Calculated properties

- hexagonal AuAgY2Te (P-6m2, no. 187), under an applied pressure of 6 GPa: DFT (PBEsol) volume per atom 23.8 Å³/atom
- hexagonal ZnIrNb (P-6m2, no. 187): DFT (r2SCAN) lattice parameter a 4.332 Å, c-axis length 2.805 Å, crystallographic density Dx 12.77 g cm⁻³, avg. NN distance rNN 2.602 Å
- monoclinic ordered PbMnS1.5Te0.5 (Pm, no. 6): HSEsol volume per atom 26.9 Å³/atom
- orthorhombic V2ScN2 (Immm, no. 71): DFT (r2SCAN) electrical resistivity at 300 K 24.0 μΩ·cm